DFT results

r2SCAN+rVV10 with HSE06 band edges run on orthorhombic strontium arsenide Sr3As4 [Fdd2, no. 43], point defect V_As, 16b site (0.09, 0.33, 0.48), under growth conditions most favorable to the defect (remark: further charges may be stable) finished: defect formation energy of the +1 charge state for EF at the valence band edge = 0.50 eV, defect formation energy of the 0 charge state for EF at the valence band edge = 1.62 eV
r2SCAN with HSE06 band edges run on Rb2Li14Pb3O14 [Immm], O vacancy, site 8m at 0.29 0 0.25, in the growth that favours it most (remark: further charges may be stable) finished: defect formation energy of the +2 charge state for EF at the valence band edge = -1.87 eV, defect formation energy of the +1 charge state for EF at the valence band edge = -0.19 eV, defect formation energy of the 0 charge state for EF at the valence band edge = 1.67 eV
r2SCAN+rVV10 with HSE06 band edges run on cubic SiAs4Se8 [F-43m, no. 216], point defect Sn_As, at the chemical potential limit most favorable to the defect finished: defect formation energy of the +1 charge state for EF at the valence band edge = -0.15 eV, defect formation energy of the 0 charge state for EF at the valence band edge = 0.42 eV, defect formation energy of the -1 charge state for EF at the valence band edge = 1.13 eV
r2SCAN with HSE06 band edges run on monoclinic strontium indium tantalum oxide Sr2InTaO6 [P21/c, no. 14], point defect Ni_Ta, at the chemical potential limit most favorable to the defect finished: defect formation energy of the +2 charge state for EF at the valence band edge = 0.52 eV, defect formation energy of the +1 charge state for EF at the valence band edge = 1.33 eV, defect formation energy of the 0 charge state for EF at the valence band edge = 2.16 eV, defect formation energy of the -1 charge state for EF at the valence band edge = 3.40 eV, defect formation energy of the -2 charge state for EF at the valence band edge = 6.19 eV, defect formation energy of the -3 charge state for EF at the valence band edge = 9.23 eV
r2SCAN with HSE06 band edges run on X1-Y2SiO5, point defect Er_Y, 4e position (0.03, 0.13, 0.23), grown under conditions most conducive to this defect finished: defect formation energy of the 0 charge state for EF at the valence band edge = 0.14 eV
r2SCAN with HSE06 band edges run on beta-AgBiSe2, point defect Tm_Bi, at the chemical potential limit most favorable to the defect finished: defect formation energy of the 0 charge state for EF at the valence band edge = 0.35 eV
r2SCAN+rVV10 with HSE06 band edges run on tetragonal ordered Cd0.25Zn0.75Se [P-4m2, no. 115], point defect V_Cd, at the chemical potential limit most favorable to the defect finished: defect formation energy of the +2 charge state for EF at the valence band edge = 1.57 eV, defect formation energy of the 0 charge state for EF at the valence band edge = 2.12 eV, defect formation energy of the -1 charge state for EF at the valence band edge = 2.23 eV, defect formation energy of the -2 charge state for EF at the valence band edge = 3.13 eV
r2SCAN with HSE06 band edges run on monoclinic zirconium fluoride ZrF4 [P21/c, no. 14], point defect Li_i, at the chemical potential limit most favorable to the defect (remark: further charges may be stable) finished: defect formation energy of the +1 charge state for EF at the valence band edge = -6.59 eV, defect formation energy of the 0 charge state for EF at the valence band edge = -0.07 eV